{"compound": "trigonal Ga3N2As", "space_group": "#156", "system": "+2% equibiaxial strain in (10-10)", "method": "HSEsol", "remark": "doubtful", "E(ε) − E(0) [meV per atom]": 9.616}